{"compound": "a-InGaZnO (In:Ga:Zn = 3:1:2)", "system": "O atom (bonded to 3 In and 1 Zn; 3.83 Å from the defect) at interstitial H (charge +1; as a hydroxyl; nearest metals In at 2.6 Å, In at 2.6 Å, In at 2.7 Å, In at 3.1 Å and In at 3.3 Å)", "method": "HSE06 on r²SCAN geometries", "remark": "such values missed their lab check; a learned potential made the glass; the sign means little, as η is near 1", "¹⁷O quadrupole coupling C_Q (eQV_zz/h) [MHz]": -1.36}
{"compound": "a-InGaZnO4 obtained at a quenching rate of 270 K ps⁻¹", "system": "O atom (bonded to 1 In, 2 Ga and 1 Zn; 2.65 Å from the defect) at an O vacancy (charge 0; the missing O was bonded to 2 In and 2 Zn; nearest metals Zn at 1.5 Å, Zn at 1.9 Å, In at 1.9 Å, In at 2.4 Å and Ga at 3.5 Å)", "method": "LAK on r²SCAN geometries", "remark": "such values missed their lab check; a learned potential made the glass", "¹⁷O quadrupole coupling C_Q (eQV_zz/h) [MHz]": 2.21}
{"compound": "a-InGaZnO (In:Ga:Zn = 2:1:1)", "system": "O atom (bonded to 1 In, 1 Ga and 1 Zn; 2.65 Å from the defect) at interstitial H (charge -1; as H on metal; nearest metals Zn at 1.6 Å, Ga at 1.8 Å, In at 3.0 Å, In at 3.2 Å and Zn at 3.3 Å)", "method": "r2SCAN meta-GGA", "remark": "such values missed their lab check; a learned potential made the glass; usually not the lowest form at this charge", "¹⁷O quadrupole coupling C_Q (eQV_zz/h) [MHz]": 5.10, "η_Q": 0.73}
{"compound": "a-InGaZnO (In:Ga:Zn = 1:1:2)", "system": "O atom (bonded to 1 In and 2 Zn at 1.92 to 2.02 Å), quenched, defect-free, sample ID 5", "method": "HSE06 on r²SCAN geometries", "remark": "such values missed their lab check; a learned potential made the glass", "¹⁷O quadrupole coupling C_Q (eQV_zz/h) [MHz]": 4.22}
{"compound": "a-InGaZnO (In:Ga:Zn = 5:1:6)", "system": "O atom (bonded to 2 In and 2 Zn; 3.82 Å from the defect) at an O vacancy holding one H (charge +1; as H on metal; the missing O was bonded to 1 In, 1 Ga and 1 Zn; nearest metals Ga at 1.8 Å, In at 2.0 Å, Zn at 2.8 Å, In at 3.4 Å and Zn at 3.7 Å)", "method": "LAK on r²SCAN geometries", "remark": "such values missed their lab check; a learned potential made the glass", "¹⁷O quadrupole coupling C_Q (eQV_zz/h) [MHz]": 4.63}
{"compound": "amorphous form of Ga2O3", "system": "O atom (neighbours Ga at 1.87 Å (which has 5 O), Ga at 1.89 Å (5 O), Ga at 1.89 Å (4 O); 2.71 Å from the defect) at an O vacancy (charge +2; the missing O was bonded to 3 Ga; nearest metals Ga at 1.9 Å, Ga at 2.1 Å, Ga at 2.3 Å, Ga at 3.0 Å and Ga at 3.1 Å)", "method": "r2SCAN meta-GGA", "remark": "such values missed their lab check; a learned potential made the glass; includes a lasting rearrangement of the glass", "¹⁷O quadrupole coupling C_Q (eQV_zz/h) [MHz]": 5.41, "η_Q": 0.58}
{"compound": "a-InGaZnO (In:Ga:Zn = 10:1:1)", "system": "O atom (bonded to 3 In and 1 Zn; 3.44 Å from the defect) at interstitial H (charge -1; as a hydroxyl; nearest metals In at 2.5 Å, In at 2.6 Å, In at 2.8 Å, In at 2.8 Å and Zn at 3.4 Å)", "method": "HSE06 on r²SCAN geometries", "remark": "such values missed their lab check; a learned potential made the glass; it may ionize in a larger cell; metals trap two of the electrons, and in HSE06 such forms are almost never as stable as charge +1", "¹⁷O quadrupole coupling C_Q (eQV_zz/h) [MHz]": -3.04}